Computed values

Crystal	Space group	Case	Functional	Result	experiment
MgBe4CN2	R-3m	-	r2SCAN	volumetric mass density 2.86 g cm⁻³; energy above the lowest-energy combination of other phases 13 meV per atom; cohesive energy 5.12 eV/atom	-
rutile-type tantalum dioxide	-	-	r2SCAN	volumetric mass density 10.07 g cm⁻³; energy above the lowest-energy combination of other phases 84 meV per atom; cohesive energy 7.35 eV/atom; electronic density of states at the Fermi level N(EF) 0.37 per eV per atom	density 10 g/cm³ (tetragonal, 298 K)
Li2MgPb	F-43m	-	r2SCAN	volumetric mass density 5.05 g cm⁻³; electronic density of states at the Fermi level N(EF) 0.079 per eV per atom	-
K2NiF4-type rubidium tetrachlorocadmate	-	-	r²SCAN+rVV10	volumetric mass density 3.28 g cm⁻³; energy above the lowest-energy combination of other phases 16 meV per atom; cohesive energy 3.13 eV/atom	-
zuktamrurite (iron diphosphide)	-	-	r2SCAN	volumetric mass density 5.19 g cm⁻³; energy above the lowest-energy combination of other phases -37 meV per atom; cohesive energy 4.25 eV/atom	density 5.107 g/cm³ (loellingite, 298 K)
ScMgAlH8	P2	-	r2SCAN	volumetric mass density 1.70 g cm⁻³; energy above the lowest-energy combination of other phases 120 meV per atom; cohesive energy 2.74 eV/atom	-
Cu4Mn7O16	Pm	-	r2SCAN	volumetric mass density 5.33 g cm⁻³; energy above the lowest-energy combination of other phases 18 meV per atom; cohesive energy 4.76 eV/atom	-
Ti2Ru	I4/mmm	-	PBEsol	volumetric mass density 7.37 g cm⁻³; electronic density of states at the Fermi level N(EF) 0.96 per eV per atom	-
KTiCl3	P63/mmc	-	rev-vdW-DF2	volumetric mass density 2.70 g cm⁻³; energy above the lowest-energy combination of other phases 65 meV per atom; electronic density of states at the Fermi level N(EF) 0.38 per eV per atom	-
Mn2Ta2O9	P1	-	r2SCAN	volumetric mass density 7.17 g cm⁻³; energy above the lowest-energy combination of other phases 37 meV per atom; cohesive energy 6.24 eV/atom	-
CaLaIO6	P-31c	no spin	PBE	volumetric mass density 4.90 g cm⁻³; cohesive energy 4.79 eV/atom	-
TaNb4OsSi2	I4/mcm	-	PBE	volumetric mass density 9.94 g cm⁻³; cohesive energy 7.09 eV/atom; electronic density of states at the Fermi level N(EF) 0.78 per eV per atom	-
titanium monotelluride (TiTe)	P63/mmc	-	r2SCAN	volumetric mass density 6.29 g cm⁻³; energy above the lowest-energy combination of other phases 44 meV per atom; cohesive energy 4.24 eV/atom; electronic density of states at the Fermi level N(EF) 0.48 per eV per atom	-
Zr3FeSb5	P-62m	-	r2SCAN	volumetric mass density 7.65 g cm⁻³; energy above the lowest-energy combination of other phases 286 meV per atom; cohesive energy 4.15 eV/atom; electronic density of states at the Fermi level N(EF) 0.42 per eV per atom	-
Er5C2N2	R-3m	-	r2SCAN	volumetric mass density 9.53 g cm⁻³; energy above the lowest-energy combination of other phases 12 meV per atom; electronic density of states at the Fermi level N(EF) 0.18 per eV per atom	-
Bi4Te3Se3	P-3m1	-	r²SCAN+rVV10	volumetric mass density 7.40 g cm⁻³; energy above the lowest-energy combination of other phases 5 meV per atom; cohesive energy 2.94 eV/atom	-
Ca2TaN3	Cmc21	-	PBE	volumetric mass density 5.09 g cm⁻³; cohesive energy 5.89 eV/atom	-
NaLiCrO3	Fddd	-	r²SCAN+U	volumetric mass density 3.82 g cm⁻³; energy above the lowest-energy combination of other phases 62 meV per atom	-
glaserite-type K3NaMo2O8	P-3m1	-	r2SCAN	volumetric mass density 3.22 g cm⁻³; energy above the lowest-energy combination of other phases 5 meV per atom; cohesive energy 4.95 eV/atom	-
Ni8Ga	I4/mmm	-	PBE	volumetric mass density 8.93 g cm⁻³; energy above the lowest-energy combination of other phases 15 meV per atom; cohesive energy 4.63 eV/atom; electronic density of states at the Fermi level N(EF) 1.29 per eV per atom	-
KMgBe3F9	R3	-	r2SCAN	volumetric mass density 2.20 g cm⁻³; energy above the lowest-energy combination of other phases 12 meV per atom; cohesive energy 5.11 eV/atom	-
double perovskite K2LiInF6	-	-	r2SCAN	volumetric mass density 3.77 g cm⁻³; energy above the lowest-energy combination of other phases -16 meV per atom; cohesive energy 4.13 eV/atom	-
LiZrSn	P63/mmc	-	r2SCAN	volumetric mass density 6.16 g cm⁻³; energy above the lowest-energy combination of other phases 26 meV per atom; cohesive energy 4.03 eV/atom; electronic density of states at the Fermi level N(EF) 0.38 per eV per atom	-
CuMnSbO6	C2/m	-	r2SCAN	volumetric mass density 6.09 g cm⁻³; energy above the lowest-energy combination of other phases 49 meV per atom; cohesive energy 4.35 eV/atom	-